{"formula": "Ag5ZrSc4", "sg": "P4/mmm", "case": "(110) face, film 4.7 angstroms in thickness", "xc": "PET-OMat-S (machine-learned potential)", "surface energy per unit area [J/m²]": 1.1}
{"formula": "HfS2 (hafnium disulfide)", "sg": "Fd-3m", "case": "(001) face, film 5.1 angstroms in thickness", "xc": "DFT-LDA", "remark": "doubtful: it includes the strain energy of another functional's geometry", "surface energy per unit area [J/m²]": 0.7}
{"formula": "CoMn2V", "sg": "Fm-3m", "case": "(110) face, film 4.0 angstroms in thickness", "xc": "MS-PBEl", "remark": "doubtful: it includes the strain energy of another functional's geometry", "surface energy per unit area [J/m²]": 2.3}
{"formula": "Zr2Mg", "sg": "C2/m", "case": "(10-11) face, film 10.9 angstroms in thickness", "xc": "r²SCAN", "surface energy per unit area [J/m²]": 1.4}
{"formula": "PdBaO3", "sg": "P6_3mc", "case": "(11-20) face, film 8.5 angstroms in thickness", "xc": "HSE", "surface energy per unit area [J/m²]": 0.7}
{"formula": "In2BP3", "sg": "I-4m2", "case": "(100) face, film 5.6 angstroms in thickness", "xc": "PBEsol+D3", "remark": "doubtful: it includes the strain energy of another functional's geometry", "surface energy per unit area [J/m²]": 0.9}
{"formula": "Al2NiTi", "sg": "Cmcm", "case": "(001) face, film 9.4 angstroms in thickness", "xc": "MACE-MPA-0 (machine-learned potential)", "surface energy per unit area [J/m²]": 1.9}
{"formula": "PbCaBa", "sg": "Pnma", "case": "(001) face, film 9.6 angstroms in thickness", "xc": "PET-OMat-S (machine-learned potential)", "surface energy per unit area [J/m²]": 0.4}
{"formula": "Pd3Hf5", "sg": "P4/mmm", "case": "(110) face, film 11.4 angstroms in thickness", "xc": "HSE", "remark": "doubtful: it includes the strain energy of another functional's geometry", "surface energy per unit area [J/m²]": 1.8}
{"formula": "RaPo3", "sg": "P4/mbm", "case": "(100) face, film 8.2 angstroms in thickness", "xc": "r²SCAN+SOC", "remark": "doubtful: it includes the strain energy of another functional's geometry", "surface energy per unit area [J/m²]": 0.2}
{"formula": "Fe5O8", "sg": "C2/m", "case": "(100) surface, 14.3 Å film", "xc": "GGA-PBEsol", "surface energy per unit area [J/m²]": 0.9}
{"formula": "RuCr4", "sg": "I4/m", "case": "(100) face, film 6.4 angstroms in thickness", "xc": "GGA-PBEsol", "surface energy per unit area [J/m²]": 3.3}
{"formula": "GaFeGe", "sg": "Fddd", "case": "(010) face, film 6.4 angstroms in thickness", "xc": "HSE12s", "remark": "doubtful: it includes the strain energy of another functional's geometry", "surface energy per unit area [J/m²]": 0.6}
{"formula": "La2Mg", "sg": "Cmcm", "case": "(001) face, film 8.6 angstroms in thickness", "xc": "HSE12s", "remark": "doubtful: it includes the strain energy of another functional's geometry", "surface energy per unit area [J/m²]": 0.8}
{"formula": "CuPd6Fe2", "sg": "Fmmm", "case": "(100) face, film 5.8 angstroms in thickness", "xc": "GGA-PBEsol", "surface energy per unit area [J/m²]": 2.0}
{"formula": "ordered Cd0.2Zn0.8Se0.8Te0.2", "sg": "Imm2", "case": "(100) face, film 8.2 angstroms in thickness", "xc": "GGA-PBEsol", "surface energy per unit area [J/m²]": 0.3}
{"formula": "TlHgCl", "sg": "P4/nmm", "case": "(100) face, film 4.4 angstroms in thickness", "xc": "GGA-PBEsol", "surface energy per unit area [J/m²]": 0.2}
{"formula": "Ir3MoTi4", "sg": "I4/mmm", "case": "(100) face, film 10.9 angstroms in thickness", "xc": "r²SCAN", "surface energy per unit area [J/m²]": 2.4}
{"formula": "CaSr2O3", "sg": "P-3m1", "case": "(10-10) face, film 9.2 angstroms in thickness", "xc": "GGA-PBEsol", "surface energy per unit area [J/m²]": 1.6}
{"formula": "ZnCaO2", "sg": "Pnma", "case": "(001) face, film 5.3 angstroms in thickness", "xc": "HSE", "surface energy per unit area [J/m²]": 0.8}
{"formula": "Zn2RuY", "sg": "I4/mmm", "case": "(100) face, film 4.0 angstroms in thickness", "xc": "HSE", "remark": "doubtful: it includes the strain energy of another functional's geometry", "surface energy per unit area [J/m²]": 1.1}
{"formula": "InWO4", "sg": "Cmmm", "case": "(010) face, film 14.1 angstroms in thickness", "xc": "BEEF-vdW", "remark": "doubtful: it includes the strain energy of another functional's geometry", "surface energy per unit area [J/m²]": 0.7}
{"formula": "YB4", "sg": "P4/mbm", "case": "(101) surface, 5.2 Å film", "xc": "HSE12s", "remark": "doubtful: it includes the strain energy of another functional's geometry", "surface energy per unit area [J/m²]": 2.5}
{"formula": "CuAg2", "sg": "P4/nmm", "case": "(101) face, film 8.2 angstroms in thickness", "xc": "PET-MAD-S 1.6 (machine-learned potential)", "surface energy per unit area [J/m²]": 1.2}